{"compound": "low-density amorphous InGaZnO4 (5.24 g/cm³)", "system": "O atom (neighbours Ga at 1.90 Å (which has 4 O), Ga at 1.96 Å (3 O), Ga at 1.99 Å (4 O); 2.03 Å from the defect) at an O vacancy (charge 0; the missing O was bonded to 2 Ga and 1 Zn; nearest metals Ga at 1.7 Å, Ga at 1.8 Å, Zn at 1.9 Å, Zn at 2.9 Å and Zn at 3.6 Å)", "method": "r2SCAN with half a core hole", "remark": "such values missed their lab check; a learned potential made the glass", "O K-edge XAS onset shift vs. the same atom in the defect-free structure [eV]": -0.06, "centre-of-gravity shift of the O K-edge absorption spectrum with respect to the same atom in the defect-free cell [eV]": -0.35}
{"compound": "amorphous mixed oxide of indium, gallium and zinc in the atomic proportions 2:1:1", "system": "O atom (of a hydroxyl; neighbours Zn at 2.01 Å (which has 4 O), In at 2.22 Å (6 O), In at 2.37 Å (7 O); H at 0.967 Å; 0.97 Å from the defect) at interstitial H (charge +1; as a hydroxyl; nearest metals Zn at 2.3 Å, In at 2.6 Å, In at 2.7 Å, In at 2.9 Å and In at 2.9 Å)", "method": "LAK with a full core hole on r2SCAN geometries", "remark": "such values missed their lab check; a learned potential made the glass", "O K-edge XAS onset shift vs. the same atom in the defect-free structure [eV]": 1.57, "centre-of-gravity shift of the O K-edge absorption spectrum with respect to the same atom in the defect-free cell [eV]": 0.94}
{"compound": "amorphous In-Ga-Zn oxide (In:Ga:Zn = 1:2:1)", "system": "O atom (neighbours Ga at 1.86 Å (which has 3 O), Ga at 1.89 Å (5 O), Zn at 1.93 Å (4 O); 2.48 Å from the defect) at an O vacancy (charge 0; the missing O was bonded to 2 Ga and 1 Zn; nearest metals Ga at 1.5 Å, Ga at 1.6 Å, Zn at 2.1 Å, Zn at 3.4 Å and Ga at 3.5 Å)", "method": "LAK with a full core hole on r2SCAN geometries", "remark": "such values missed their lab check; a learned potential made the glass", "O K-edge XAS onset shift vs. the same atom in the defect-free structure [eV]": -0.30, "centre-of-gravity shift of the O K-edge absorption spectrum with respect to the same atom in the defect-free cell [eV]": -0.03}
{"compound": "amorphous indium-gallium oxide (1:1 In:Ga)", "system": "O atom (neighbours Ga at 1.84 Å (which has 4 O), Ga at 1.88 Å (5 O), In at 2.24 Å (5 O); 3.86 Å from the defect) at an O vacancy (charge +2; the missing O was bonded to 2 In and 1 Ga; nearest metals In at 2.1 Å, In at 2.7 Å, Ga at 3.0 Å, Ga at 3.1 Å and Ga at 3.2 Å)", "method": "r2SCAN with a full core hole", "remark": "such values missed their lab check; a learned potential made the glass; includes a lasting rearrangement of the glass", "O K-edge XAS onset shift vs. the same atom in the defect-free structure [eV]": 0.08, "centre-of-gravity shift of the O K-edge absorption spectrum with respect to the same atom in the defect-free cell [eV]": 0.31}
{"compound": "amorphous In-Ga-Zn oxide (In:Ga:Zn = 4:1:1)", "system": "O atom (neighbours In at 2.06 Å (which has 5 O), In at 2.10 Å (5 O), In at 2.13 Å (5 O); 2.61 Å from the defect) at an O vacancy (charge 0; the missing O was bonded to 2 In and 2 Ga; nearest metals Ga at 1.5 Å, Ga at 1.7 Å, In at 2.3 Å, In at 2.4 Å and Ga at 3.4 Å)", "method": "LAK with a full core hole on r2SCAN geometries", "remark": "such values missed their lab check; a learned potential made the glass; the structure isn't a minimum in HSE06", "O K-edge XAS onset shift vs. the same atom in the defect-free structure [eV]": -0.22, "centre-of-gravity shift of the O K-edge absorption spectrum with respect to the same atom in the defect-free cell [eV]": -0.07}
{"compound": "amorphous indium-zinc oxide (1:3 In:Zn)", "system": "O atom (neighbours Zn at 1.99 Å (which has 4 O), Zn at 2.04 Å (5 O), Zn at 2.05 Å (5 O), In at 2.14 Å (5 O); 3.56 Å from the defect) at an O vacancy (charge 0; the missing O was bonded to 2 In and 2 Zn; nearest metals In at 1.7 Å, Zn at 2.3 Å, In at 2.5 Å, Zn at 2.6 Å and Zn at 3.1 Å)", "method": "r2SCAN with a full core hole", "remark": "such values missed their lab check; a learned potential made the glass; it may ionize in a larger cell; includes a lasting rearrangement of the glass", "O K-edge XAS onset shift vs. the same atom in the defect-free structure [eV]": -0.28, "centre-of-gravity shift of the O K-edge absorption spectrum with respect to the same atom in the defect-free cell [eV]": 0.13}
{"compound": "amorphous mixed oxide of indium, gallium and zinc in the atomic proportions 5:1:3", "system": "O atom (neighbours Zn at 2.11 Å (which has 4 O), In at 2.12 Å (5 O), Zn at 2.20 Å (5 O), In at 2.32 Å (5 O); 2.54 Å from the defect) at an O vacancy (charge +2; the missing O was bonded to 3 In; nearest metals In at 2.3 Å, In at 2.6 Å, In at 2.6 Å, Zn at 2.9 Å and In at 2.9 Å)", "method": "r2SCAN with half a core hole", "remark": "such values missed their lab check; a learned potential made the glass", "O K-edge XAS onset shift vs. the same atom in the defect-free structure [eV]": -0.45, "centre-of-gravity shift of the O K-edge absorption spectrum with respect to the same atom in the defect-free cell [eV]": -0.01}
{"compound": "amorphous mixed oxide of indium, gallium and zinc in the atomic proportions 3:1:1", "system": "O atom (neighbours In at 2.08 Å (which has 6 O), In at 2.17 Å (5 O), In at 2.18 Å (4 O); 2.82 Å from the defect) at an O vacancy (charge 0; the missing O was bonded to 3 In; nearest metals In at 1.9 Å, In at 1.9 Å, In at 2.0 Å, Ga at 3.5 Å and In at 3.8 Å)", "method": "LAK with a full core hole on r2SCAN geometries", "remark": "such values missed their lab check; a learned potential made the glass", "O K-edge XAS onset shift vs. the same atom in the defect-free structure [eV]": -0.59, "centre-of-gravity shift of the O K-edge absorption spectrum with respect to the same atom in the defect-free cell [eV]": -0.05}
{"compound": "amorphous mixed oxide of indium, gallium and zinc in the atomic proportions 5:1:6", "system": "O atom (of a hydroxyl; neighbours Zn at 2.12 Å (which has 4 O), Zn at 2.18 Å (4 O), In at 2.22 Å (5 O); H at 0.972 Å; 0.97 Å from the defect) at interstitial H (charge +1; as a hydroxyl; nearest metals Zn at 2.5 Å, Zn at 2.6 Å, In at 2.7 Å, In at 3.0 Å and Zn at 3.3 Å)", "method": "r2SCAN with half a core hole", "remark": "such values missed their lab check; a learned potential made the glass", "O K-edge XAS onset shift vs. the same atom in the defect-free structure [eV]": 2.03, "centre-of-gravity shift of the O K-edge absorption spectrum with respect to the same atom in the defect-free cell [eV]": 1.08}
{"compound": "amorphous mixed oxide of indium, gallium and zinc in the atomic proportions 3:1:2", "system": "O atom (neighbours Zn at 1.83 Å (which has 3 O), In at 2.09 Å (5 O), In at 2.11 Å (6 O); 2.98 Å from the defect) at an O vacancy (charge +2; the missing O was bonded to 2 In and 2 Zn; nearest metals Zn at 1.9 Å, In at 2.2 Å, In at 2.3 Å, Zn at 2.5 Å and In at 3.6 Å)", "method": "LAK with a full core hole on r2SCAN geometries", "remark": "such values missed their lab check; a learned potential made the glass", "O K-edge XAS onset shift vs. the same atom in the defect-free structure [eV]": 0.08, "centre-of-gravity shift of the O K-edge absorption spectrum with respect to the same atom in the defect-free cell [eV]": 0.06}
{"compound": "amorphous form of In2O3", "system": "O atom (neighbours In at 2.08 Å (which has 4 O), In at 2.19 Å (4 O), In at 2.24 Å (5 O), In at 2.29 Å (7 O); 2.55 Å from the defect) at an O vacancy (charge 0; the missing O was bonded to 3 In; nearest metals In at 1.8 Å, In at 1.8 Å, In at 2.5 Å, In at 3.4 Å and In at 3.7 Å)", "method": "r2SCAN with half a core hole", "remark": "such values missed their lab check; a learned potential made the glass", "O K-edge XAS onset shift vs. the same atom in the defect-free structure [eV]": -0.74, "centre-of-gravity shift of the O K-edge absorption spectrum with respect to the same atom in the defect-free cell [eV]": -0.31}
{"compound": "amorphous indium-gallium oxide (3:1 In:Ga)", "system": "O atom (of a hydroxyl; neighbours In at 2.22 Å (which has 6 O), In at 2.26 Å (6 O), In at 2.60 Å (7 O); H at 0.975 Å; 0.97 Å from the defect) at interstitial H (charge +1; as a hydroxyl; nearest metals In at 2.6 Å, In at 2.7 Å, In at 2.8 Å, Ga at 2.9 Å and In at 3.5 Å)", "method": "LAK with a full core hole on r2SCAN geometries", "remark": "such values missed their lab check; a learned potential made the glass", "O K-edge XAS onset shift vs. the same atom in the defect-free structure [eV]": 1.90, "centre-of-gravity shift of the O K-edge absorption spectrum with respect to the same atom in the defect-free cell [eV]": 0.83}